[HSE06 on r2SCAN+rVV10 geometries] Sb-doped zinc-blende GaN (4.17% of cations replaced), stress-free, one quasi-random Ga46Sb2N48 cell (remark: this method missed its lab check): calculated band-gap energy (counting any defect levels) = 0.97 eV
[B2GP-PLYP-D3(BJ)//ωB97X-D3(BJ)] gaseous TeEtCl, name: chloro(ethyl)tellurium (remark: not checked against measurements): vertical ionization potential = 8.21 eV, AIE = 8.17 eV, electron affinity (vertical) = 0.36 eV, adiabatic electron affinity (EA_a) = 1.48 eV, E(neutral) − E(anion) at the anion's equilibrium geometry = 2.48 eV
[ωB97M-V//ωB97X-D3(BJ)] removal of one chlorine atom from an isolated TiFCl molecule to leave TiF (remark: not checked against measurements): 0 K bond dissociation energy = 4.97 eV
[a collision-limit estimate on ωB97M-V//PBE0-D3(BJ)] the gas-phase reaction GeH3(OiPr) → GeH3 + OiPr (remark: not checked against measurements): upper-limit estimate of log10(k∞ / s⁻¹) at T = 200 °C = -21.5, upper-limit estimate of log10(k∞ / s⁻¹) at T = 300 °C = -14.5, upper-limit estimate of log10(k∞ / s⁻¹) at T = 400 °C = -9.6
[HSE06 ΔSCF on r2SCAN+rVV10 geometries] α-cristobalite SiO2(101) with 4.9 single silanols per nm², O atom (in C4H11OSi; bonded to C and Si; accepting 2 H bonds from O) of the adsorbed product of the step O-H* + SiMe3(OEt) → O-SiMe2(OEt)* + CH4, coverage 0.61 per nm² (remark: its lab check passed, but had no case like this; the product may have lower forms): O 1s BE (vs. E_vac of the adsorbate-free surface, one-point calibration to experiment) = 538.30 eV, XPS chemical shift of O 1s from the substrate component = 0.35 eV
[r2SCAN] wurtzite GaN, vacancy–B defect pair (V_Ga–B_Ga), charge -3, C1 symmetry, local vibrational mode: the 3rd highest of 6 found about its light atoms, in a phonon gap (remark: its lab check passed, but had no case like this; the defect has a further local mode, which wasn't calculated; further local modes may be missing): harmonic vibrational frequency = 486 cm⁻¹, mode wavenumber in the harmonic approximation (defect B as B-10 rather than B-11) = 496 cm⁻¹
[r2SCAN + Boltzmann transport] Cl/IrAl(110), CsCl-type substrate, one adsorbed Cl atom per cell, 101 Å² surface cell (remark: this method missed its lab check on pure metals; a wider cell would probably scatter more): drift-momentum loss fraction 1 − p on electron scattering (specular = 0) = 0.320, surface-scattering contribution to the resistivity–thickness product per surface, thick-film limit, averaged over current directions = 13.91 μΩ cm nm, excess resistivity × film thickness per surface, thick-film limit, for current flow along [001] = 5.65 μΩ cm nm, excess resistivity × film thickness per surface, thick-film limit, for current flow along [1-10] = 21.92 μΩ cm nm, per-defect diffuse scattering cross section = 7.3 Å², added resistivity × thickness versus the clean surface, scaled to one defect per nm² = 3.17 μΩ cm nm
[r2SCAN on r2SCAN+rVV10 geometries] uncovered (110) face of molybdenum, Cl atom (in ClMoO2; bonded to Mo) of reacted MoO2Cl2 (split into ClMo (on Mo), 2 × O (on Mo) and Cl (on Mo)), coverage 0.89 per nm² (remark: other products may be lower): net Bader charge of the chlorine atom in the ground state = -0.56 e
[rev-vdW-DF2] Cl/CoSi(100) (Co/Si termination, Si precoverage 16.6 nm⁻²), 1.56 nm² cell (remark: the surface itself rearranges; the layer rearranges into a lower form than its reference): net charge of the adsorbed species by Bader analysis = -0.74 e, adsorption-induced work function shift Δφ = 0.36 eV, wavenumber of the stiffest harmonic adsorbate mode = 327 cm⁻¹
[r2SCAN+rVV10] clean germanium (001) surface with a 2×1 reconstruction, reaction Ge2H6(g) → Ge2H5* + H* (dissociative adsorption) at the two atoms of one dimer (bare Ge and bare Ge), 2.56 nm² cell: TS distance between the two Ge atoms that become bonded = 2.95 Å, R(H-Ge) in the transition-state geometry, new bond = 1.69 Å, R(Ge-H) in the transition-state geometry, bond broken = 1.82 Å, lower bound on the magnitude of the imaginary frequency at the transition state = 241 cm⁻¹
[scalar-relativistic LDA] an isolated pair of neutral Ca and Xe atoms, lowest electronic state found, relative to the separate atoms (remark: not checked against measurements): energy relative to the separated atoms at R = 0.25 Å = 10971.1 eV, energy relative to the separated atoms at R = 0.3 Å = 7112.2 eV, energy relative to the separated atoms at R = 0.35 Å = 4801.1 eV, energy relative to the separated atoms at R = 0.4 Å = 3377.5 eV, energy relative to the separated atoms at R = 0.45 Å = 2461.7 eV, energy relative to the separated atoms at R = 0.5 Å = 1840.2 eV
[TASK on r2SCAN geometries] Si (Fd-3m) with Tl on 1.56% of the Si sites (7.7×10²⁰ cm⁻³), periodic array of neutral dopants, at the undoped r2SCAN lattice, no spin-orbit coupling (remark: not checked against measurements): ΔE on doping of the lowest split VBM level = -0.698 eV, spectral weight of the lowest sublevel of the split valence band edge = 18 %, valence band edge shift due to doping (second split component from the bottom) = 0.252 eV, spectral weight of the second-lowest sublevel of the split valence band edge = 80 %
[harmonic transition-state theory on RPBE//rev-vdW-DF2] the reaction Ni(acac)2* → Ni(acac)* + acac* on Si-terminated NiSi2(111), acac: acetylacetonate (remark: no saddle, and the path may rise further): log10 kb (s⁻¹ per site, unit coverages) at 300 °C = -7.4, log10 of the probability of reaction per surface impingement from the gas at 300 °C = -13.8
[scalar-relativistic PBE0] isolated system of one neutral silicon atom and one neutral arsenic atom, lowest electronic state found, relative to the separate atoms (remark: not checked against measurements): energy relative to the separated atoms at R = 1.8 Å = -1.891 eV, energy relative to the separated atoms at R = 2 Å = -3.065 eV
[harmonic transition-state theory on r2SCAN+rVV10//rev-vdW-DF2] the reaction HCl* + O* → OH* + Cl* on Al-terminated Al3Ti(110) (remark: the same calculation in rev-vdW-DF2 missed its lab check on barriers; no saddle was found on the path): log10 kb (s⁻¹ per site, unit coverages) at 300 °C = 8.9
[r2SCAN] amorphous indium-gallium oxide (1:5 In:Ga), O atom (bonded to 3 Ga; 3.81 Å from the defect) at an O vacancy holding two H (charge +2; as one H on metal and a hydroxyl; the missing O was bonded to 1 In and 3 Ga; nearest metals Ga at 1.9 Å, Ga at 2.2 Å, Ga at 2.3 Å, In at 2.5 Å and Ga at 3.6 Å) (remark: such values missed their lab check; a learned potential made the glass): ¹⁷O quadrupolar coupling constant C_Q = 5.26 MHz, electric-field-gradient (EFG) asymmetry η = 0.22
[HSE06 on r2SCAN geometries] non-crystalline InGaZnO4, Ga atom (bonded to 4 O; 3.13 Å from the defect) at an O vacancy holding one H (charge -1; as H on metal; the missing O was bonded to 2 In, 1 Ga and 1 Zn; nearest metals Zn at 1.6 Å, Ga at 2.2 Å, In at 2.4 Å, Ga at 3.1 Å and In at 3.3 Å) (remark: such values missed their lab check; a learned potential made the glass; metals trap two of the electrons, and in HSE06 such forms are almost never as stable as charge +1): nuclear quadrupole coupling constant C_Q of ⁷¹Ga = 19.5 MHz
[r2SCAN] Rh (Fm-3m, No. 225), He interstitial defect (He_i), another low site, He next to 4 Rh, 1.65 Å from the nearest ideal Rh site (remark: rough, from a coarse k-mesh): defect relaxation volume = 8.5 Å³
[LAK on r2SCAN geometries] amorphous indium-zinc oxide (5:1 In:Zn), In atom (with a share of the trapped electrons; neighbours O at 2.04, 2.06, 2.08 and 2.13 Å; nearest metal In at 3.02 Å; 2.73 Å from the defect) at an O vacancy (charge 0; the missing O was bonded to 3 In and 1 Zn; nearest metals In at 1.8 Å, Zn at 2.4 Å, In at 2.6 Å, In at 2.7 Å and In at 3.0 Å) (remark: such values missed their lab check, which had only other elements; a learned potential made the glass; it may ionize in a larger cell; the sign means little, as η is near 1): C_Q (e²qQ/h) of ¹¹⁵In = 336 MHz, electric-field-gradient (EFG) asymmetry η = 0.89
[scalar-relativistic r2SCAN] isolated system of one neutral krypton atom and one neutral technetium atom, lowest electronic state found, the interaction energy over the bare nuclei's repulsion (remark: not checked against measurements; r2SCAN's free Tc atom has a configuration that isn't the lowest in CCSD(T)): V(r)/[Z₁Z₂e²/(4πε₀r)] at a separation of 1 Å = 0.00865, V(r)/[Z₁Z₂e²/(4πε₀r)] at a separation of 1.1 Å = 0.00614, V(r)/[Z₁Z₂e²/(4πε₀r)] at a separation of 1.2 Å = 0.00439, V(r)/[Z₁Z₂e²/(4πε₀r)] at a separation of 1.3 Å = 0.00315, V(r)/[Z₁Z₂e²/(4πε₀r)] at a separation of 1.4 Å = 0.00226, V(r)/[Z₁Z₂e²/(4πε₀r)] at a separation of 1.5 Å = 0.00162
[B2GP-PLYP-D3(BJ)//ωB97X-D3(BJ)] the gas-phase dissociative electron attachment e⁻ + CHFClI → CHClI + F⁻ (remark: not checked against measurements): thermochemical threshold at 0 K = 1.09 eV
[HSE06] F on O's site in a stack of amorphous SiO2 between W(110) electrodes with 1.8 more O per nm², 3.0 Å from the electrode's outer plane at interface 1, at a site bonded to 1 Si + 2 W, 8.8×10¹³ per cm² (remark: one site in one model; the defect moves or rebonds away from this site; includes a wider rearrangement of the stack; not checked against measurements): E_f(EF,electrode) relative to molecular F2 and molecular O2 = -0.77 eV
[r2SCAN] Al-Nb compound Al3Nb (I4/mmm, #139), Cl-on-Al substitution, Al site (2b) in the TiAl3-type structure (remark: not checked against measurements): formation energy relative to the most stable Cl site in the extreme Al-rich limit, where a native defect has zero formation energy = 3.04 eV, formation energy relative to the most stable Cl site in the extreme Nb-rich limit, where a native defect has zero formation energy = 0.00 eV, formation energy relative to the most stable Cl site, at the midpoint of the chemical potential range = 0.86 eV
[r2SCAN-D4//ωB97X-D3(BJ)] gas-phase dissociative ionization e⁻ + MoCp2(OH)2 → MoCp(OH)2 + Cp⁺ + 2 e⁻ (remark: not checked against measurements; a ground state's spin is unsure): thermochemical threshold at 0 K = 10.60 eV